Computed values

Compound  Symmetry  System  Method  Remark  Result
In4N2PSb  P3m1  -3% biaxial strain in the (0001) plane, other dimensions held  PBEsol  -  calculated bandgap energy 0.00 eV
K2AuAs  Cmcm  -  PBEsol  -  bulk elastic modulus 23 GPa
AuGa5  P-62m  -  HISS+SOC  doubtful: it relaxed to a cell whose proportions differ from the given one's by over 8%  average volume per atom 17.9 A^3/atom
Ti2AgAl3  Cmmm  +0.75% biaxial strain in the (010) plane  HSE06  without LO-TO splitting  highest-frequency Γ mode without LO–TO splitting 330 cm-1